First-principles data

According to r2SCAN+rVV10, the reaction O-AlMe2* + O3 → O-AlMe(CH2-OOOH)* (oxidant's insertion; following O-H* + AlMe3 → O-AlMe2* + CH4; the grafted Al is bonded to one O and one OH of the surface) on hydroxylated α-Al2O3 substrate, (0001) face, bridging OH site density 15.3 nm⁻² (1.37 nm² cell) (remark: not checked against measurements; a higher saddle may lie on the way; one determinant describes ozone poorly; other bonds change too) has a reverse barrier of 2.47 eV.